Crystal & Space group & Theory & Formation enthalpy [eV/atom] \\
\hline
PbFe$_{2}$HfO$_{6}$ & R3, rhombohedral & GGA-PBE & -1.8 \\